Relaxed structures from a DFT study of C on In's site at the In core of the 30° Shockley partial in InP (F-43m)

They can include metastable forms and reference structures, such as a clean host or a free molecule. Learned potentials proposed many of the starting structures, and made any amorphous part.

The defect in the dipole's cell (CIn287P288, charge +1), relaxed in r2SCAN:
576
Lattice="22.3452 -20.4671 0.9988 21.172 20.4671 -0.9253 0 0 16.707" pbc="T T T"
P 13.006 9.787 -0.406
In 27.534 7.23 -0.259
P 27.512 9.779 -0.257
In 15.433 10.635 -0.276
In 29.918 10.612 -0.341
P 15.462 13.199 -0.251
P 17.897 6.388 -0.228
P 25.14 6.372 -0.198
In 20.315 7.228 -0.193
P 20.283 9.783 -0.207
In 22.695 10.63 -0.203
P 22.696 13.186 -0.161
In 17.889 14.043 -0.171
In 25.103 14.034 -0.197
In 25.255 3.82 -0.136
P 17.958 16.602 -0.075
P 25.127 16.589 -0.112
In 20.383 17.469 -0.055
In 15.865 0.438 0.035
In 22.953 0.413 0.024
P 13.527 -0.487 0.141
In 28.051 -2.905 0.235
In 13.552 -3.043 0.294
P 30.528 -7.232 0.391
P 32.978 -3.756 0.365
In 11.179 -6.581 0.485
In 32.95 -6.338 0.483
P 11.23 -4.065 0.496
P 8.745 -7.313 0.621
In 6.347 -3.017 0.741
In 35.403 -2.913 0.843
P 6.388 -0.452 0.876
In 4.053 0.463 0.998
P 42.945 -0.438 1.102
In 40.552 0.426 1.169
P 4.396 2.999 1.249
P 33.272 3.298 1.248
P 35.572 -0.365 1.257
In 6.852 3.828 1.308
In 35.806 3.902 1.412
P 6.918 6.385 1.422
P 9.976 -0.646 1.634
P 35.966 6.434 1.569
In 9.357 7.201 1.617
P 11.895 2.917 1.719
In 31.169 7.145 1.659
P 31.157 9.716 1.685
In 11.795 10.667 1.664
In 14.307 3.823 1.844
In 28.973 3.86 1.827
P 14.245 6.381 1.764
P 28.754 6.393 1.817
P 16.651 9.791 1.825
In 26.308 10.627 1.839
P 26.549 2.989 1.912
P 21.528 6.376 1.902
In 16.669 7.231 1.851
In 23.936 7.225 1.892
P 23.903 9.78 1.883
In 19.073 10.634 1.881
P 19.088 13.193 1.922
P 26.306 13.18 1.876
In 21.503 14.046 1.938
P 31.286 -0.464 1.987
P 19.203 2.975 1.953
In 21.619 3.821 1.966
P 21.559 16.605 2.033
In 23.972 17.467 2.004
P 24.211 -0.426 2.103
In 12.246 0.405 2.143
In 19.359 0.425 2.134
In 26.611 0.435 2.06
P 16.957 -0.432 2.184
In 33.459 0.825 2.182
P 19.5 -17.481 2.299
In 21.915 -16.619 2.253
P 21.998 -14.062 2.335
In 24.416 -13.211 2.34
In 22.001 -6.386 2.337
P 21.946 -3.829 2.26
In 17.106 -2.987 2.298
In 24.361 -2.98 2.266
In 17.201 -13.191 2.395
P 17.195 -10.642 2.426
P 24.444 -10.65 2.371
In 19.607 -9.792 2.373
In 26.865 -9.804 2.415
P 19.587 -7.237 2.357
P 26.861 -7.241 2.383
In 14.751 -6.421 2.444
P 14.713 -3.862 2.406
P 29.247 -3.825 2.355
In 31.672 -2.97 2.393
In 29.281 -6.39 2.456
In 9.965 -3.113 2.478
P 31.726 -10.688 2.561
In 12.372 -9.853 2.557
P 12.358 -7.302 2.603
P 34.164 -7.223 2.6
In 7.538 -6.453 2.716
In 36.594 -6.389 2.824
P 7.562 -3.9 2.778
In 7.821 0.423 2.807
P 36.646 -3.823 2.914
In 39.094 -3.001 3.016
P 2.958 -0.439 3.105
P 39.333 -0.447 3.232
In 0.566 0.434 3.167
In 36.943 0.388 3.32
P 8.13 2.924 3.381
P 36.967 2.979 3.499
In 10.592 3.721 3.746
In 32.34 3.998 3.669
P 10.584 6.306 3.729
In 34.781 7.279 3.671
P 32.355 6.516 3.79
In 13.002 7.211 3.835
P 13.005 9.786 3.774
In 29.95 10.598 3.794
P 30.038 2.951 3.946
In 27.555 7.237 3.921
P 27.532 9.786 3.91
In 15.428 10.645 3.903
P 15.448 13.213 3.929
P 15.537 2.968 3.97
P 22.871 2.977 4.048
In 17.966 3.817 4.025
In 25.287 3.822 4.003
P 17.891 6.375 3.951
P 25.16 6.375 3.971
In 20.31 7.223 3.986
P 20.287 9.781 3.97
In 22.701 10.634 3.977
P 22.714 13.193 4.015
In 17.876 14.048 4.011
In 25.124 14.05 3.98
In 30.116 0.373 4.098
P 17.93 16.608 4.114
P 25.188 16.612 4.063
In 20.353 17.468 4.129
P 27.734 -0.457 4.194
P 20.608 -0.431 4.206
In 15.668 0.422 4.235
In 23.006 0.424 4.187
P 23.108 -17.475 4.34
In 25.535 -16.616 4.344
In 20.734 -2.984 4.344
In 18.228 -16.631 4.364
P 25.62 -14.058 4.434
In 20.785 -13.213 4.427
P 23.209 -7.244 4.434
In 18.385 -6.39 4.449
P 18.331 -3.836 4.379
P 25.571 -3.847 4.376
In 27.989 -3 4.42
P 13.227 -0.442 4.368
P 18.372 -14.07 4.471
In 28.047 -13.212 4.501
P 20.806 -10.652 4.459
P 28.087 -10.648 4.515
In 16.006 -9.794 4.528
In 23.223 -9.803 4.455
P 15.981 -7.245 4.518
In 25.629 -6.404 4.461
P 32.992 -3.74 4.541
In 13.48 -2.995 4.473
P 13.606 -10.651 4.621
In 30.515 -9.799 4.628
P 30.531 -7.223 4.565
In 11.119 -6.378 4.664
In 32.951 -6.325 4.659
P 11.063 -3.785 4.686
P 8.748 -7.306 4.778
In 6.435 -3.009 4.909
In 35.442 -2.957 5.016
P 6.728 -0.447 5
In 33.584 0.776 5.048
In 4.28 0.423 5.141
P 42.846 -0.437 5.295
P 35.773 -0.439 5.444
In 40.451 0.433 5.374
P 4.428 2.979 5.417
In 6.873 3.811 5.466
P 6.927 6.375 5.584
In 35.932 3.921 5.666
P 35.982 6.463 5.744
P 33.523 3.202 5.796
In 9.36 7.202 5.785
In 11.793 10.672 5.84
P 11.847 2.883 5.927
P 14.233 6.358 5.946
In 31.141 7.299 5.899
P 31.137 9.836 5.905
In 14.284 3.793 6.035
In 28.828 3.833 6.022
P 28.765 6.388 5.996
In 16.66 7.219 6.027
P 16.648 9.783 5.997
In 26.319 10.618 6.012
P 31.513 -0.356 6.148
P 19.217 2.978 6.122
P 26.439 2.967 6.126
In 21.635 3.821 6.131
P 21.536 6.375 6.075
In 23.945 7.217 6.063
P 23.911 9.773 6.056
In 19.072 10.629 6.057
P 19.091 13.19 6.092
P 26.306 13.17 6.055
In 21.507 14.046 6.109
P 21.566 16.606 6.196
In 23.978 17.477 6.16
P 16.981 -0.434 6.28
P 24.174 -0.443 6.306
In 19.378 0.428 6.265
In 26.567 0.413 6.282
In 21.872 -16.618 6.421
P 21.936 -3.836 6.449
P 19.442 -17.472 6.453
P 21.985 -14.061 6.511
In 24.404 -13.204 6.518
P 24.442 -10.644 6.546
P 19.588 -7.232 6.542
In 22 -6.391 6.52
P 14.718 -3.855 6.534
P 29.272 -3.808 6.528
In 17.111 -2.986 6.453
In 24.348 -2.994 6.452
In 17.212 -13.175 6.575
P 17.208 -10.626 6.612
In 19.617 -9.787 6.556
In 26.866 -9.799 6.595
P 26.87 -7.235 6.56
In 14.765 -6.408 6.604
In 29.295 -6.376 6.634
In 31.692 -2.893 6.557
In 12.108 0.398 6.565
P 31.726 -10.688 6.734
In 12.382 -9.821 6.702
P 12.367 -7.276 6.697
P 34.158 -7.218 6.778
In 7.542 -6.479 6.892
In 9.932 -3.113 6.916
In 36.586 -6.384 7.018
P 7.536 -3.928 6.992
P 36.623 -3.818 7.133
In 39.067 -2.986 7.209
P 2.982 -0.426 7.192
In 7.68 0.437 7.234
In 0.581 0.437 7.282
P 39.243 -0.428 7.46
In 36.844 0.469 7.605
P 8.087 2.958 7.581
P 9.934 -0.638 7.742
P 37.049 3.023 7.766
In 34.77 7.301 7.843
In 10.561 3.74 7.942
P 10.574 6.32 7.906
P 13.005 9.789 7.947
In 32.372 3.946 7.96
P 32.359 6.487 7.964
In 12.997 7.215 8.01
In 29.916 10.635 8.013
P 15.575 2.977 8.144
P 30.022 3.008 8.119
P 17.903 6.389 8.126
In 27.553 7.218 8.094
P 20.291 9.781 8.146
P 27.521 9.772 8.095
In 15.431 10.639 8.077
P 15.459 13.205 8.104
In 30.238 0.465 8.213
P 22.828 2.966 8.243
In 17.995 3.836 8.199
In 25.231 3.817 8.215
P 25.151 6.371 8.156
In 20.323 7.225 8.161
In 22.706 10.625 8.15
P 22.704 13.182 8.19
In 17.885 14.05 8.182
In 25.112 14.031 8.155
P 25.131 16.586 8.239
P 27.838 -0.429 8.348
P 17.95 16.61 8.278
In 20.375 17.474 8.299
P 20.547 -0.431 8.393
In 15.871 0.443 8.389
In 22.952 0.412 8.375
P 23.09 -17.472 8.501
In 25.528 -16.621 8.5
In 20.711 -2.983 8.523
P 13.531 -0.48 8.495
In 18.292 -16.617 8.584
P 25.619 -14.063 8.599
In 20.793 -13.204 8.61
P 20.819 -10.646 8.64
In 23.233 -9.798 8.636
P 23.221 -7.239 8.612
In 18.371 -6.385 8.628
In 25.64 -6.394 8.637
P 18.303 -3.829 8.559
P 25.589 -3.835 8.552
In 13.557 -3.035 8.648
In 28.008 -2.979 8.587
P 18.385 -14.057 8.653
In 28.051 -13.228 8.667
P 28.086 -10.66 8.691
In 15.993 -9.784 8.705
P 15.962 -7.23 8.7
P 30.527 -7.23 8.744
P 32.966 -3.735 8.718
P 13.582 -10.616 8.801
In 30.513 -9.806 8.804
In 11.185 -6.571 8.839
In 32.944 -6.32 8.836
P 11.235 -4.055 8.849
P 8.747 -7.293 8.974
In 6.355 -3.029 9.094
In 35.391 -2.901 9.218
P 6.39 -0.46 9.228
In 4.055 0.46 9.347
P 42.918 -0.431 9.455
In 40.517 0.432 9.521
P 4.393 2.998 9.594
P 35.561 -0.358 9.675
In 6.85 3.828 9.657
P 6.916 6.386 9.774
In 35.908 3.908 9.898
P 35.974 6.454 9.912
P 9.977 -0.647 9.987
In 9.356 7.203 9.97
In 11.793 10.672 10.016
P 11.898 2.918 10.072
P 33.484 3.232 10.12
P 14.247 6.381 10.116
In 31.146 7.288 10.062
P 31.139 9.828 10.092
In 14.312 3.823 10.197
In 28.833 3.829 10.223
P 28.768 6.385 10.178
In 16.672 7.23 10.203
In 23.946 7.218 10.248
P 16.654 9.79 10.174
P 23.913 9.775 10.238
In 19.075 10.634 10.231
In 26.32 10.625 10.193
P 26.312 13.178 10.231
P 19.215 2.979 10.314
P 26.445 2.966 10.31
In 21.635 3.821 10.337
P 21.535 6.375 10.259
P 19.091 13.193 10.269
In 21.507 14.045 10.286
P 31.315 -0.432 10.372
In 26.592 0.412 10.415
P 21.562 16.604 10.379
In 23.975 17.466 10.353
P 16.961 -0.424 10.54
P 24.192 -0.442 10.459
In 12.247 0.405 10.497
In 19.364 0.429 10.491
In 21.889 -16.622 10.613
P 21.937 -3.835 10.616
In 24.35 -2.993 10.622
P 19.463 -17.476 10.675
P 21.991 -14.064 10.691
In 24.411 -13.215 10.696
P 24.441 -10.654 10.727
In 19.615 -9.789 10.729
P 19.589 -7.234 10.711
P 26.859 -7.247 10.739
In 22.001 -6.391 10.692
P 29.243 -3.833 10.71
In 17.113 -2.978 10.654
In 17.204 -13.18 10.751
P 17.206 -10.63 10.78
In 26.863 -9.809 10.771
In 14.759 -6.402 10.803
In 29.281 -6.395 10.813
P 14.718 -3.846 10.764
In 9.968 -3.114 10.834
In 31.663 -2.948 10.754
In 33.499 0.789 10.769
P 31.724 -10.687 10.915
In 12.381 -9.816 10.922
P 34.16 -7.217 10.95
P 12.364 -7.269 10.966
In 7.548 -6.465 11.085
P 7.568 -3.908 11.137
In 36.591 -6.385 11.182
In 7.821 0.422 11.157
P 36.639 -3.819 11.281
In 39.088 -2.999 11.374
P 2.959 -0.44 11.453
In 0.568 0.434 11.51
P 39.325 -0.445 11.602
In 36.939 0.396 11.74
P 8.13 2.924 11.729
P 36.979 2.979 12.009
In 34.777 7.276 12.012
In 10.591 3.721 12.097
P 10.583 6.306 12.08
P 13.006 9.785 12.123
P 32.352 6.514 12.158
In 13.001 7.21 12.186
In 29.952 10.597 12.224
P 30.023 2.947 12.305
P 15.537 2.968 12.325
In 32.331 3.997 12.316
P 17.891 6.375 12.304
P 25.164 6.374 12.338
In 20.311 7.223 12.339
In 27.557 7.242 12.26
P 20.287 9.781 12.321
P 27.532 9.791 12.278
In 15.429 10.641 12.253
In 22.701 10.634 12.325
P 15.452 13.207 12.279
In 25.125 14.049 12.332
P 22.88 2.977 12.436
In 17.967 3.817 12.381
In 25.298 3.821 12.429
P 22.715 13.193 12.365
In 17.879 14.044 12.36
P 25.189 16.611 12.414
In 23.006 0.424 12.547
In 30.098 0.371 12.466
P 17.938 16.603 12.461
In 20.361 17.463 12.478
P 27.721 -0.462 12.551
P 20.608 -0.431 12.564
In 15.668 0.422 12.591
P 23.112 -17.475 12.685
In 25.538 -16.617 12.692
P 25.566 -3.85 12.731
P 18.33 -3.837 12.735
In 20.734 -2.984 12.702
P 13.227 -0.442 12.724
In 18.235 -16.63 12.786
P 18.373 -14.07 12.829
P 25.621 -14.059 12.787
In 20.786 -13.213 12.785
P 20.805 -10.653 12.819
In 23.222 -9.804 12.812
P 23.207 -7.246 12.79
In 18.385 -6.392 12.804
In 25.626 -6.406 12.815
In 13.48 -2.994 12.832
In 27.983 -3.004 12.77
In 28.048 -13.213 12.855
P 28.087 -10.649 12.872
In 16.006 -9.797 12.879
P 15.981 -7.248 12.874
P 30.53 -7.223 12.923
P 32.986 -3.739 12.898
P 13.605 -10.655 12.977
In 30.515 -9.799 12.983
In 11.118 -6.377 13.032
In 32.951 -6.325 13.012
P 11.063 -3.784 13.046
P 8.748 -7.306 13.169
In 6.436 -3.01 13.262
In 35.434 -2.948 13.385
P 6.731 -0.448 13.352
In 4.284 0.423 13.489
P 42.87 -0.443 13.644
In 40.483 0.428 13.723
In 33.516 0.819 13.652
P 4.434 2.978 13.764
In 6.877 3.811 13.816
P 35.749 -0.432 13.856
P 6.929 6.374 13.937
P 35.964 6.435 14.089
In 9.362 7.202 14.138
In 35.798 3.906 14.153
In 11.795 10.668 14.192
P 11.844 2.883 14.279
P 14.231 6.358 14.298
In 31.169 7.152 14.306
P 31.157 9.722 14.313
P 16.647 9.78 14.349
In 14.279 3.792 14.386
In 28.971 3.871 14.421
P 21.531 6.375 14.431
P 28.749 6.403 14.356
In 16.658 7.218 14.378
In 23.938 7.223 14.417
P 23.901 9.777 14.412
In 19.07 10.628 14.407
In 26.306 10.622 14.369
P 19.091 13.188 14.443
P 26.299 13.173 14.413
P 31.45 -0.413 14.527
P 19.21 2.975 14.482
P 26.556 2.99 14.533
In 21.626 3.82 14.499
In 21.507 14.044 14.459
P 21.569 16.603 14.547
In 23.98 17.476 14.512
P 16.978 -0.442 14.636
In 19.374 0.423 14.622
In 26.581 0.433 14.644
P 24.188 -0.43 14.664
P 33.275 3.277 14.681
P 19.494 -17.481 14.826
In 21.909 -16.616 14.78
P 21.942 -3.832 14.805
In 17.106 -2.996 14.81
In 24.357 -2.983 14.809
P 21.994 -14.058 14.866
In 17.204 -13.195 14.93
In 24.41 -13.201 14.873
P 24.443 -10.642 14.902
In 19.606 -9.794 14.913
P 19.584 -7.238 14.898
P 26.866 -7.234 14.916
In 21.999 -6.389 14.877
P 14.713 -3.872 14.891
P 29.259 -3.813 14.883
In 31.683 -2.939 14.93
In 12.106 0.398 14.919
P 17.194 -10.645 14.966
In 26.866 -9.797 14.952
In 14.757 -6.429 14.962
In 29.288 -6.38 14.993
P 31.727 -10.689 15.088
In 12.373 -9.858 15.066
P 12.361 -7.309 15.059
P 34.162 -7.223 15.128
In 7.533 -6.469 15.262
In 9.928 -3.112 15.273
In 36.592 -6.394 15.367
P 7.531 -3.92 15.354
P 36.639 -3.831 15.478
P 2.995 -0.429 15.545
In 39.084 -2.999 15.558
In 0.598 0.436 15.633
In 7.678 0.439 15.586
P 39.302 -0.446 15.812
In 36.915 0.431 15.949
P 8.086 2.959 15.935
P 9.932 -0.637 16.097
P 37.095 2.988 16.113
In 34.71 7.129 16.198
In 10.56 3.74 16.295
P 32.348 5.919 16.324
P 10.574 6.32 16.26
P 30.533 3.22 16.444
C 32.359 3.95 16.351
In 12.997 7.213 16.364
P 15.565 2.973 16.497
In 30.339 0.565 16.569
P 22.847 2.968 16.597
In 17.98 3.836 16.551
P 20.548 -0.437 16.747
P 27.909 -0.323 16.7
P 23.119 -17.475 16.856
In 18.323 -16.613 16.929
In 25.548 -16.619 16.854
P 18.295 -3.851 16.913
P 25.626 -3.792 16.906
In 20.704 -2.992 16.877
P 18.39 -14.056 17.006
P 25.626 -14.061 16.953
In 20.801 -13.199 16.963
In 28.056 -13.227 17.021
P 28.089 -10.66 17.044
P 20.822 -10.64 16.994
In 23.238 -9.784 16.989
P 23.234 -7.222 16.966
In 18.348 -6.413 16.982
In 25.655 -6.362 16.991
In 15.941 -9.857 17.058
P 15.938 -7.288 17.054
P 13.523 -10.753 17.154
In 30.516 -9.808 17.158
